{"formula": "fluorinated bixbyite In2O3(111) with 3.4 F/nm²", "case": "ligand transfer F* + HCl → Cl* + HF, which hands Cl to a top In atom (originally bonded to 3 O and 3 F), 1.78 nm² cell", "xc": "r2SCAN+rVV10", "length of the new Cl-In bond in the product [Å]": 2.62}